Calculated properties

SnTeO$_5$ [P2$_1$/c] by HSE -> computed least direct gap 2.34 eV